Computed values

BaIr2In9 in P6/mmm, Ru substituting for Ir, 1 in 4 by TM (remark: doubtful: it includes the strain energy of another functional's geometry) -> substitution energy E_sub 0.22 eV
ordered Mg0.25Zn0.75Rh in #166, V_Zn× (site 2 of 2), 32 atoms/cell by SOGGA11 -> N(E) within ~0.4 eV of EF 0.948 states/eV per atom
SrHOCl in #186, Te_Cl, 1/8 substitution by DFT (r2SCAN) -> cell length a 4.157 Å, lattice parameter c 10.29 Å, average distance from the impurity site to the 13 nearest atoms 3.319 Å, lattice volume change on a per-atom basis 3.767 %
Ga4PdLa(110) surface in #63, d_slab = 8.3 Å by DFT (PBEsol) (remark: doubtful) -> N(E) within ~0.2 eV of EF 0.533 states/eV per atom